compound, space group, system, functional, remark, result
Re2S3Se, "P3m1, no. 156", -, rev-vdW-DF2, -, volumetric mass density 8.405 g/cm^3; avg. NN distance rNN 2.424 Å; cell length a 3.178 Å; unit cell dimension c 12.37 Å; mean Re-site bond distance (CN = 6) 2.444 Å
SiTeI2, C2/m, -, r²SCAN, doubtful: it includes the strain energy of another functional's geometry, ΔHf 0.0 eV atom⁻¹
Pt2Fe9Ge, "Cmmm, no. 65", -0.5% [100] uniaxial strain, PET-OMat-S (machine-learned potential), -, "E_strained − E_unstrained 0.077 meV/atom; uniaxial stress (+ tensile, − compressive) -0.414 GPa"
Cu2Ag2Co, "R3m, no. 160", "(0001) biaxial strain, ε = +0.5%", MACE-MPA-0 (machine-learned potential), -, E_strained − E_unstrained 0.547 meV/atom; average in-plane stress (σxx + σyy)/2 (tensile > 0) 1.196 GPa